First-principles data

hexagonal KZnAs in No. 187 / r2SCAN+rVV10 / convex hull distance ΔE$_{hull}$ 10 meV atom⁻¹ / cohesive energy per atom 2.47 eV atom⁻¹ / crystal density 3.84 g/cm3
trigonal Ti$_4$Sn$_2$CN in No. 164 / r2SCAN / worst-axis ρ$_{0λ}$ 47.4 ×10⁻¹⁶ Ω m²